Relaxed structures from a DFT study of these cases:
- Sn on Ga's site with added H near the interface of amorphous Al2O3 on amorphous InGaZnO4
- Sn on Ga's site near the interface of amorphous Al2O3 on amorphous InGaZnO4

They can include metastable forms and reference structures, such as a clean host or a free molecule. Learned potentials proposed many of the starting structures, and made any amorphous part.

A periodic cell (Al52Ga19HIn20O158SnZn20, charge +2), relaxed in r2SCAN:
271
Lattice="11 0 0 0 11 0 0 0 25.6374" pbc="T T T"
Ga 8.371 3.831 0.054
O 7.55 9.47 0.173
O 0.289 9.866 0.174
In 2.658 3.994 0.456
Zn 3.484 0.609 0.748
O 5.8 7.251 0.762
Ga 5.676 5.352 0.939
Zn 6.549 10.913 0.927
O 9.021 5.271 1.042
In 3.614 7.59 1.046
In 9.396 9.061 0.964
O 1.411 7.683 1.118
O 5.667 3.256 1.172
O 3.849 5.483 1.203
In 10.986 6.106 1.156
H 8.877 1.82 1.361
O 9.177 2.728 1.522
O 0.271 0.88 1.647
Zn 0.27 2.797 1.566
O 3.338 9.807 1.605
O 2.812 2.249 1.675
Zn 1.458 9.613 1.784
O 0.87 4.442 2.265
O 8.78 10.523 2.425
O 9.599 7.528 2.493
O 5.73 0.091 2.594
O 6.482 5.271 2.752
Zn 8.526 5.791 2.883
Ga 10.368 0.151 3.059
Sn 6.155 3.238 3.055
O 4.298 7.635 3.104
Ga 2.772 2.046 3.493
O 7.527 1.957 3.532
O 0.422 9.644 3.474
In 4.239 9.886 3.544
Zn 9.224 2.788 3.603
O 0.951 6.67 3.713
Ga 10.661 7.958 3.947
O 4.508 2.583 3.98
In 7.247 10.842 4.045
O 2.799 0.348 4.133
Ga 1.137 4.837 4.079
In 6.078 7.308 4.142
O 9.453 4.564 4.17
Zn 2.755 7.13 4.159
O 10.292 1.331 4.457
O 1.601 3.018 4.551
O 5.921 9.275 4.708
O 3.006 5.273 4.812
O 7.896 6.748 4.901
Zn 4.801 5.019 5.149
O 2.91 8.804 5.103
Zn 1.556 10.188 5.05
O 6.29 3.863 5.201
O 8.639 10.032 5.418
Ga 5.335 2.209 5.644
O 10.557 8.145 5.748
O 6.473 0.858 5.832
Zn 0.036 2.929 5.845
In 8.398 4.829 5.958
O 0.629 4.909 5.994
O 5.162 6.7 6.123
In 9.658 0.529 6.373
In 8.549 8.169 6.488
O 9.263 2.699 6.617
In 2.501 4.058 6.593
O 3.843 2.282 6.69
Zn 0.217 6.609 6.784
In 3.95 8.319 6.827
O 0.785 10.77 6.755
Zn 2.46 0.933 7.287
O 4.135 10.409 7.269
O 1.21 2.576 7.431
O 9.319 6.297 7.352
O 1.716 7.695 7.584
In 6.353 10.768 7.586
O 7.302 4.494 7.719
Zn 5.661 5.572 7.698
O 7.009 8.754 7.788
O 4.034 4.503 7.933
Ga 0.801 9.3 7.926
O 8.435 0.425 8.08
In 8.02 2.569 8.413
O 6.026 1.865 8.545
Ga 4.366 2.723 8.601
O 10.128 9.074 8.682
O 4.23 8.28 8.935
Zn 8.475 5.551 9.011
O 3.297 1.166 9.165
Ga 3.888 10.198 9.152
In 0.266 3.089 9.268
O 1.991 9.756 9.339
O 9.337 3.797 9.548
O 5.992 6.118 9.504
Zn 2.329 7.562 9.515
O 10.98 1.088 9.686
In 6.332 8.2 9.727
O 5.702 10.381 9.738
In 9.355 10.89 9.942
O 1.895 3.971 10.058
O 8.367 7.085 10.245
Ga 10.042 7.909 10.187
Zn 1.679 0.415 10.264
O 0.554 6.92 10.347
O 4.614 3.427 10.395
Zn 6.107 1.219 10.508
O 8.046 1.47 10.52
Ga 4.77 5.276 10.597
O 3.28 6.459 10.797
Ga 2.99 2.985 11.28
O 9.794 9.388 11.332
In 1.353 5.417 11.632
O 2.194 1.428 11.764
In 9.08 2.768 11.782
O 5.912 8.542 11.945
O 3.384 9.397 11.853
O 10.913 3.717 12.038
Zn 7.603 6.306 12.011
Ga 4.254 7.57 12.035
O 5.22 1.25 12.201
O 5.481 5.987 12.189
O 8.113 4.529 12.391
O 2.952 4.283 12.54
Zn 4.971 10.368 12.462
O 10.137 1.123 12.815
Ga 0.956 1.286 13.114
Ga 9.818 8.956 13.136
O 8.316 7.775 13.217
Ga 2.277 9.123 13.345
O 0.558 8.253 13.409
O 3.247 7.359 13.524
Zn 4.378 4.932 13.573
O 0.613 5.584 13.631
Ga 5.946 2.037 13.671
O 7.81 2.19 13.73
Al 10.972 3.984 13.818
Ga 6.715 8.463 13.789
O 1.518 10.758 13.933
O 5.895 3.826 14.028
Al 7.748 4.089 14.07
O 6.253 10.221 14.058
O 1.026 2.666 14.293
O 9.512 9.931 14.633
Al 0.655 6.963 14.654
In 9.304 1.049 14.818
O 9.478 3.871 14.796
O 7.471 5.612 15.034
O 3.151 9.267 15.09
O 5.756 7.652 15.227
Al 3.663 7.544 15.349
O 5.323 1.467 15.354
O 4.162 5.742 15.394
O 10.226 7.236 15.619
O 1.991 6.785 15.739
Al 1.985 10.46 15.675
Al 6.181 10.951 15.672
O 3.092 3.441 15.815
Al 5.86 5.741 15.877
Al 1.41 2.563 16.073
Al 2.485 5.08 16.126
Al 8.66 6.5 16.058
Al 9.866 8.977 16.122
O 7.823 0.304 16.223
O 2.266 1.043 16.278
O 10.555 1.896 16.376
Al 4.616 2.79 16.397
O 0.717 4.286 16.366
O 8.209 8.256 16.361
O 0.514 9.67 16.369
Al 9.874 3.595 16.654
O 5.773 4.124 16.777
O 5.55 9.781 16.809
Al 6.546 8.261 16.95
O 8.095 2.79 17.191
O 8.929 5.136 17.183
O 3.977 7.706 17.295
O 6.664 6.438 17.381
Al 7.313 4.288 17.623
O 2.75 10.2 17.672
Al 7.92 1.152 17.772
O 4.315 1.949 17.905
O 2.621 5.241 17.882
Al 4.21 9.346 17.859
Al 2.656 1.075 18.133
O 1.548 2.55 18.093
Al 1.012 9.594 18.081
Al 2.779 6.902 18.355
O 10.296 3.482 18.507
Al 1.161 4.328 18.498
O 10.184 9.081 18.489
O 1.406 7.963 18.563
O 6.505 0.556 18.66
O 9.351 0.804 18.739
Al 10.912 1.799 18.717
O 6.789 8.534 18.73
O 0.123 5.746 18.836
O 0.88 0.195 18.856
Al 7.235 6.807 19.144
Al 9.482 5.03 19.215
Al 10.717 7.426 19.24
O 7.475 4.735 19.325
O 8.966 6.824 19.337
Al 5.12 1.522 19.45
O 4.588 9.373 19.639
Al 9.5 10.282 19.628
Al 6.415 9.997 19.797
O 3.391 0.882 19.874
O 3.508 6.766 19.957
O 1.902 4.266 20.283
O 5.959 2.837 20.426
O 5.99 6.418 20.362
O 0.46 1.899 20.496
O 8.024 10.196 20.521
Al 0.981 0.183 20.741
Al 4.877 7.788 20.738
Al 6.169 4.649 20.756
O 5.622 0.374 20.913
O 9.804 4.662 20.934
O 2.096 9.766 20.852
Al 2.975 5.473 21.034
O 0.154 7.465 20.954
Al 3.778 10.473 20.961
O 10.466 10.323 21.061
Al 1.349 3.035 21.427
O 6.222 8.806 21.486
Al 6.585 1.723 21.742
O 4.407 4.591 21.671
Al 1.69 8.157 21.742
Al 0.104 5.774 21.782
O 3.651 8.275 21.995
O 1.877 6.3 22.139
Al 7.631 9.606 22.134
O 8.24 2.307 22.233
O 7.195 4.83 22.275
Al 8.883 4.148 22.363
O 2.712 2.42 22.463
O 0.996 0.411 22.573
O 0.555 4.027 22.612
Al 10.617 10.18 22.846
O 3.893 10.935 22.774
Al 4.161 3.323 22.892
O 9.841 5.982 23.021
O 9.083 9.052 22.974
O 7.114 0.112 23.108
O 5.592 2.28 23.132
O 0.769 8.799 23.248
Al 2.474 0.838 23.309
Al 4.16 7.978 23.623
Al 6.604 5.772 23.651
O 5.083 6.531 23.721
Al 9.324 7.447 23.73
Al 8.451 1.381 23.772
Al 5.381 10.893 23.751
O 9.362 3.686 24.107
O 9.925 0.437 24.152
O 7.624 7.148 24.168
Al 0.135 3.916 24.277
O 5.378 9.175 24.255
O 4.093 3.441 24.662
O 2.848 8.093 24.756
O 2.157 0.534 24.978
Al 1.056 8.357 24.98
O 7.533 2.085 25.148
Al 5.73 2.602 25.064
O 6.687 4.644 25.061
Al 6.562 8.185 25.139
O 1.036 5.082 25.242
O 10.284 7.619 25.222
O 5.212 0.79 25.313
O 0.514 2.508 25.257
Al 0.397 0.689 25.397

A periodic cell (Al52Ga19HIn20O158SnZn20, charge +2), relaxed in r2SCAN:
271
Lattice="11 0 0 0 11 0 0 0 25.6374" pbc="T T T"
Ga 8.303 3.817 0.036
O 7.61 9.406 0.195
O 0.292 9.907 0.27
In 2.698 4.068 0.404
Zn 3.42 0.595 0.661
O 5.774 7.261 0.701
Zn 6.474 10.78 0.71
O 5.572 3.228 1.07
O 9.083 5.131 1.078
Ga 5.72 5.382 1.052
In 10.996 6.099 1.147
In 3.639 7.595 1.08
O 1.437 7.688 1.106
In 9.425 9.059 1.117
O 3.877 5.478 1.279
H 8.756 1.771 1.446
O 10.909 0.997 1.615
O 2.761 2.24 1.648
O 3.408 9.856 1.61
Zn 0.596 2.733 1.695
O 8.395 2.618 1.759
Zn 1.525 9.561 1.823
O 0.922 4.482 2.244
O 5.84 0.325 2.391
Sn 6.312 2.235 2.535
O 9.709 7.442 2.526
O 8.811 10.427 2.701
O 6.458 5.412 2.824
Zn 8.486 5.732 2.883
O 4.4 7.709 3.107
Ga 10.409 0.184 3.193
Ga 3.026 2.053 3.487
O 0.505 9.671 3.489
In 4.353 9.882 3.548
Zn 9.149 2.821 3.734
O 1.18 6.71 3.712
O 4.792 2.661 3.848
Ga 1.386 4.861 4.019
Ga 10.808 7.894 3.972
O 2.965 0.355 4.115
O 7.419 2.008 4.125
Zn 5.054 4.716 4.081
O 9.362 4.601 4.238
Zn 2.98 7.121 4.325
In 6.122 7.335 4.342
O 1.775 2.995 4.401
O 6.145 9.393 4.45
O 10.31 1.46 4.47
In 7.589 10.844 4.495
O 3.267 5.184 4.597
Zn 1.685 10.161 5.045
O 7.991 6.936 5.072
O 3.091 8.847 5.169
Ga 5.754 2.377 5.634
O 6.233 4.177 5.57
Zn 0.245 2.732 5.73
O 10.734 8.062 5.757
O 0.85 4.83 5.896
O 8.986 10.164 5.856
In 8.33 5.019 5.985
O 6.524 0.8 6.084
O 5.12 6.777 6.135
In 2.801 4.026 6.402
O 4.123 2.296 6.567
Zn 0.352 6.476 6.741
In 8.791 8.229 6.739
O 1.03 10.674 6.791
In 4.008 8.27 7.001
O 9.757 2.524 7.115
In 9.989 0.399 7.189
Zn 2.806 0.845 7.157
O 1.537 2.485 7.241
Zn 5.691 5.362 7.426
O 9.482 6.252 7.411
O 4.202 10.339 7.445
O 1.88 7.561 7.594
O 7.484 4.44 7.809
O 7.039 8.77 7.836
Ga 0.956 9.156 7.882
In 6.381 10.803 7.876
O 4.014 4.487 8.033
O 8.372 0.375 8.545
O 10.215 8.93 8.474
In 8.066 2.571 8.581
Ga 4.36 2.7 8.571
O 6.041 1.915 8.651
In 0.257 3.072 8.823
O 3.322 1.155 9.14
Zn 8.571 5.541 9.056
O 4.257 8.252 9.128
O 10.883 0.995 9.3
O 5.979 6.049 9.315
O 1.975 9.688 9.387
Ga 3.878 10.131 9.368
Zn 2.288 7.492 9.585
O 9.477 3.849 9.672
In 6.364 8.1 9.704
Zn 1.602 0.502 9.995
O 1.684 3.927 10.027
O 5.668 10.417 9.971
Ga 10.027 7.973 10.104
O 8.361 7.105 10.231
O 4.527 3.387 10.414
Ga 4.729 5.252 10.384
O 0.498 6.936 10.382
In 9.325 0.236 10.533
Zn 5.976 1.441 10.595
O 7.908 1.798 10.708
O 3.215 6.343 10.801
Ga 2.852 3.006 11.206
O 9.767 9.379 11.317
O 2.08 1.402 11.59
In 1.215 5.353 11.643
In 9.153 3.084 11.744
O 3.456 9.353 11.761
Zn 7.526 6.395 12.005
Ga 4.257 7.488 11.975
O 5.963 8.425 11.987
O 5.437 5.902 12.052
O 5.16 1.234 12.292
O 10.988 3.672 12.309
Zn 5.108 10.314 12.301
O 10.068 1.026 12.458
O 8.118 4.681 12.484
O 2.805 4.183 12.594
Ga 0.869 1.268 12.933
Ga 9.83 8.953 13.136
Ga 2.321 9.136 13.248
O 8.34 7.785 13.277
Zn 4.349 4.857 13.443
O 0.57 8.297 13.402
O 3.252 7.386 13.483
Ga 5.96 2.026 13.697
O 0.563 5.641 13.658
O 7.828 2.214 13.764
Ga 6.721 8.46 13.822
O 1.519 10.768 13.793
O 5.881 3.827 14.034
Al 0.051 4.019 14.112
Al 7.726 4.108 14.104
O 6.293 10.22 14.053
O 0.748 2.373 14.358
O 9.531 10.005 14.612
Al 0.651 7.027 14.654
In 9.32 1.112 14.805
O 9.407 3.852 14.876
O 7.44 5.623 15.072
O 3.121 9.283 15.057
O 5.719 7.64 15.234
O 4.117 5.722 15.316
Al 3.64 7.552 15.301
O 5.335 1.467 15.382
Al 1.925 10.483 15.531
O 10.221 7.296 15.633
O 1.983 6.81 15.74
Al 6.193 10.947 15.663
O 3.05 3.403 15.758
Al 5.801 5.745 15.847
O 0.677 4.269 16.005
Al 2.457 5.067 16.041
Al 8.66 6.532 16.029
Al 1.383 2.521 16.062
Al 9.834 9.032 16.132
O 7.828 0.343 16.229
O 2.227 1.003 16.272
O 8.167 8.278 16.331
O 0.507 9.704 16.32
Al 4.587 2.793 16.372
O 10.492 1.897 16.533
Al 9.769 3.601 16.686
O 5.711 4.146 16.779
O 5.54 9.781 16.797
Al 6.508 8.246 16.939
O 8.917 5.195 17.205
O 8.039 2.86 17.251
O 3.957 7.701 17.274
O 6.619 6.423 17.398
Al 7.249 4.388 17.62
O 2.752 10.213 17.732
Al 7.873 1.197 17.771
O 2.516 5.225 17.817
Al 4.194 9.342 17.837
O 4.268 1.97 17.888
O 1.53 2.6 18.028
Al 1.02 9.624 18.023
Al 2.628 1.074 18.108
Al 2.722 6.898 18.292
O 10.149 9.118 18.419
O 10.315 3.55 18.49
O 1.368 7.987 18.526
Al 10.859 1.808 18.595
Al 1.158 4.324 18.619
O 6.459 0.575 18.651
O 6.751 8.542 18.72
O 0.84 0.223 18.803
O 9.287 0.845 18.757
O 0.127 5.773 18.875
Al 9.461 5.082 19.205
Al 7.212 6.831 19.151
Al 10.703 7.469 19.226
O 7.457 4.787 19.337
O 8.95 6.873 19.336
Al 5.076 1.549 19.423
O 4.561 9.387 19.633
Al 9.462 10.301 19.586
Al 6.376 10.014 19.777
O 3.349 0.921 19.868
O 3.464 6.768 19.909
O 1.897 4.258 20.311
O 0.426 1.93 20.421
O 5.932 2.867 20.389
O 5.96 6.447 20.37
O 7.991 10.187 20.49
Al 0.934 0.213 20.682
Al 6.147 4.68 20.747
Al 4.834 7.807 20.718
O 2.054 9.791 20.835
O 5.586 0.397 20.904
O 9.77 4.711 20.934
Al 3.727 10.498 20.92
Al 2.951 5.504 21.025
O 0.129 7.509 20.95
O 10.433 10.33 21.019
Al 1.286 3.021 21.431
O 6.176 8.829 21.489
O 4.382 4.614 21.639
Al 6.569 1.748 21.681
Al 1.664 8.184 21.737
Al 0.072 5.809 21.779
O 3.608 8.267 21.988
O 1.84 6.31 22.126
Al 7.616 9.596 22.102
O 8.225 2.312 22.185
Al 8.86 4.138 22.346
O 7.169 4.825 22.281
O 2.67 2.419 22.439
O 0.935 0.456 22.517
O 0.493 4.007 22.616
O 3.826 10.929 22.746
Al 4.118 3.327 22.819
Al 10.593 10.196 22.807
O 9.069 9.062 22.954
O 7.105 0.114 23.071
O 5.552 2.283 23.065
O 9.873 6.017 23.06
Al 2.408 0.842 23.281
O 0.757 8.841 23.266
Al 4.153 8.006 23.617
Al 5.352 10.905 23.647
Al 8.42 1.373 23.714
Al 6.589 5.778 23.656
O 5.082 6.564 23.682
Al 9.335 7.48 23.755
O 9.891 0.441 24.132
O 9.312 3.706 24.097
O 7.634 7.139 24.149
O 5.404 9.207 24.237
Al 0.088 3.948 24.295
O 4.066 3.477 24.583
O 2.862 8.151 24.774
O 2.047 0.587 24.953
O 7.474 2.092 25.049
Al 5.68 2.616 24.954
Al 1.055 8.403 25.004
O 6.667 4.685 25.099
Al 6.574 8.17 25.103
O 5.153 0.792 25.22
O 1.057 5.113 25.205
O 0.401 2.557 25.327
O 10.275 7.664 25.263
Al 0.277 0.731 25.413

A periodic cell (Al52Ga19HIn20O158SnZn20, charge +2), relaxed in r2SCAN:
271
Lattice="11 0 0 0 11 0 0 0 25.6374" pbc="T T T"
Ga 8.287 3.775 0.081
O 7.627 9.453 0.191
O 0.297 9.893 0.235
In 2.604 3.984 0.446
Zn 6.889 0.147 0.619
Zn 3.598 0.363 0.622
O 5.748 7.213 0.683
O 5.923 3.298 1.099
O 8.946 5.253 1.122
Ga 5.734 5.353 1.085
In 10.952 6.112 1.115
In 3.59 7.5 1.087
O 1.394 7.668 1.109
In 9.434 9.055 1.074
O 3.877 5.375 1.286
O 3.316 9.712 1.616
Zn 0.193 2.799 1.736
O 9.2 2.906 1.739
O 0.401 0.903 1.766
O 3.381 2.102 1.754
Zn 1.444 9.565 1.849
H 9.248 3.894 1.892
O 1.016 4.473 2.117
O 5.64 0.093 2.168
Sn 5.499 2.021 2.471
O 9.67 7.464 2.53
O 8.827 10.52 2.538
O 6.392 5.518 2.897
Zn 8.424 5.84 3.04
O 4.334 7.62 3.119
Ga 10.402 0.229 3.172
Ga 2.766 1.927 3.528
O 0.422 9.649 3.516
In 4.269 9.778 3.514
O 7.115 1.845 3.632
O 1.11 6.654 3.696
Zn 8.776 2.71 3.751
Ga 1.347 4.811 3.96
Ga 10.768 7.883 3.972
O 4.51 2.638 4.075
Zn 5.037 4.701 4.116
O 2.892 0.262 4.187
O 1.409 2.896 4.178
O 9.296 4.461 4.247
Zn 2.923 7.027 4.326
In 6.085 7.318 4.333
In 7.52 10.842 4.314
O 6.077 9.384 4.446
O 10.027 1.357 4.567
O 3.195 5.067 4.601
O 7.98 6.858 5.013
Zn 1.606 10.045 5.079
O 3.024 8.755 5.16
O 6.257 4.099 5.53
Ga 5.646 2.361 5.678
Zn 0.085 2.845 5.679
O 8.834 10.063 5.734
O 10.704 8.047 5.758
O 0.827 4.828 5.864
O 6.642 0.896 6.011
In 8.309 4.944 6.008
O 5.066 6.725 6.113
In 2.75 4.068 6.492
O 4.062 2.302 6.658
Zn 0.327 6.472 6.749
In 8.753 8.188 6.719
O 0.922 10.675 6.771
In 9.861 0.454 6.883
In 3.962 8.249 6.983
Zn 2.712 0.853 7.145
O 9.677 2.588 7.073
O 1.456 2.496 7.162
O 9.449 6.207 7.394
O 4.188 10.349 7.356
Zn 5.671 5.396 7.466
O 1.821 7.578 7.601
O 7.415 4.439 7.836
O 6.993 8.733 7.79
In 6.398 10.784 7.757
Ga 0.873 9.179 7.901
O 4.005 4.502 8.073
O 8.401 0.374 8.419
O 10.149 8.872 8.473
O 6.024 1.873 8.634
In 8.036 2.554 8.572
Ga 4.355 2.687 8.608
In 0.227 3.045 8.813
O 3.297 1.125 9.122
Zn 8.541 5.521 9.065
O 4.214 8.271 9.092
O 10.909 1.007 9.293
O 5.938 6.085 9.334
Ga 3.873 10.162 9.275
O 1.954 9.697 9.362
Zn 2.263 7.528 9.592
O 9.448 3.827 9.664
In 6.329 8.135 9.7
O 5.683 10.382 9.869
Zn 1.594 0.492 10.032
O 1.674 3.897 10.008
Ga 9.993 7.93 10.099
O 8.322 7.087 10.227
In 9.362 0.198 10.435
O 4.511 3.388 10.421
Ga 4.697 5.258 10.392
O 0.477 6.915 10.376
Zn 6.012 1.312 10.569
O 7.925 1.727 10.663
O 3.191 6.361 10.8
Ga 2.84 3.002 11.216
O 9.76 9.361 11.285
O 2.112 1.385 11.619
In 1.193 5.338 11.626
In 9.143 3.026 11.742
O 3.42 9.351 11.784
Zn 7.505 6.371 11.998
Ga 4.233 7.491 11.985
O 5.926 8.448 11.986
O 5.419 5.907 12.058
O 5.178 1.214 12.269
O 10.978 3.652 12.296
O 10.078 1.003 12.413
Zn 5.028 10.311 12.384
O 8.123 4.658 12.461
O 2.797 4.194 12.588
Ga 0.862 1.25 12.931
Ga 9.816 8.954 13.101
O 8.322 7.792 13.25
Ga 2.293 9.126 13.269
O 0.552 8.287 13.395
Zn 4.343 4.857 13.454
O 3.239 7.377 13.498
O 0.543 5.63 13.64
Ga 5.966 2.021 13.678
O 7.837 2.204 13.731
Ga 6.708 8.464 13.807
O 1.503 10.76 13.818
O 5.887 3.821 14.017
Al 0.047 4.005 14.099
Al 7.731 4.107 14.089
O 6.275 10.222 14.066
O 0.743 2.361 14.356
Al 0.645 7.009 14.64
O 9.531 10.018 14.572
In 9.33 1.128 14.805
O 9.406 3.824 14.871
O 7.449 5.626 15.057
O 3.11 9.278 15.069
O 5.726 7.647 15.235
O 4.125 5.725 15.325
Al 3.635 7.549 15.312
O 5.347 1.478 15.374
O 10.212 7.295 15.61
Al 1.922 10.481 15.557
O 1.974 6.8 15.734
Al 6.2 10.959 15.674
O 3.059 3.405 15.759
Al 5.814 5.758 15.846
O 0.68 4.266 15.994
Al 2.459 5.066 16.048
Al 8.652 6.54 16.039
Al 1.388 2.519 16.064
Al 9.836 9.037 16.065
O 7.843 0.349 16.227
O 2.239 1.007 16.28
O 8.181 8.301 16.329
O 0.486 9.714 16.342
Al 4.6 2.8 16.375
O 10.507 1.897 16.539
Al 9.787 3.602 16.687
O 5.73 4.155 16.774
O 5.541 9.79 16.803
Al 6.522 8.265 16.942
O 8.932 5.194 17.195
O 8.057 2.858 17.256
O 3.963 7.704 17.28
O 6.651 6.442 17.383
Al 7.268 4.383 17.62
O 2.754 10.212 17.735
Al 7.9 1.195 17.779
O 2.526 5.229 17.823
O 4.291 1.975 17.894
Al 4.2 9.346 17.851
O 1.547 2.609 18.035
Al 2.645 1.08 18.12
Al 1.013 9.628 18.05
Al 2.735 6.9 18.308
O 10.334 3.558 18.492
O 1.387 7.989 18.538
O 10.191 9.132 18.508
Al 10.881 1.818 18.613
Al 1.173 4.33 18.637
O 6.481 0.577 18.651
O 6.766 8.555 18.723
O 0.864 0.237 18.824
O 9.31 0.856 18.776
O 0.145 5.784 18.883
Al 7.23 6.842 19.149
Al 9.478 5.092 19.203
Al 10.719 7.48 19.247
O 7.473 4.805 19.329
O 8.967 6.879 19.331
Al 5.11 1.563 19.435
O 4.583 9.4 19.648
Al 9.497 10.326 19.632
Al 6.402 10.03 19.787
O 3.377 0.932 19.879
O 3.476 6.78 19.925
O 1.911 4.267 20.329
O 0.457 1.944 20.438
O 5.974 2.885 20.388
O 5.977 6.464 20.367
O 8.015 10.192 20.506
Al 0.969 0.231 20.709
Al 4.855 7.82 20.739
Al 6.175 4.695 20.75
O 2.078 9.801 20.847
O 5.63 0.43 20.915
O 9.799 4.721 20.926
Al 3.756 10.512 20.934
Al 2.968 5.513 21.038
O 0.135 7.518 20.976
O 10.454 10.383 21.074
Al 1.315 3.028 21.453
O 6.195 8.851 21.512
O 4.4 4.625 21.638
Al 6.604 1.79 21.71
Al 1.683 8.193 21.748
Al 0.074 5.818 21.783
O 3.619 8.273 22.004
O 1.842 6.304 22.14
Al 7.643 9.62 22.121
O 8.267 2.345 22.227
O 7.215 4.866 22.262
Al 8.912 4.199 22.38
O 1.007 0.477 22.547
O 2.706 2.464 22.48
O 0.462 3.984 22.627
O 3.891 10.959 22.749
Al 4.145 3.39 22.875
Al 10.64 10.223 22.852
O 9.81 5.983 23.046
O 9.095 9.076 22.976
O 7.142 0.137 23.097
O 5.633 2.423 23.083
Al 2.483 0.87 23.303
O 0.791 8.851 23.272
Al 6.594 5.793 23.639
O 5.055 6.506 23.63
Al 4.159 7.965 23.63
Al 8.517 1.418 23.748
Al 9.304 7.472 23.747
Al 5.402 10.866 23.678
O 9.981 0.481 24.176
O 9.342 3.634 24.167
O 7.607 7.165 24.177
Al 0.12 3.897 24.313
O 5.387 9.178 24.259
O 4.064 3.467 24.655
O 2.858 8.079 24.78
Al 5.739 2.693 24.944
O 2.173 0.552 24.979
O 6.68 4.619 25.009
Al 1.065 8.377 25
O 5.236 0.849 25.18
O 7.554 1.978 25.181
O 1.015 5.133 25.175
O 10.271 7.647 25.235
Al 6.574 8.213 25.17
O 0.59 2.552 25.378
Al 0.438 0.711 25.481
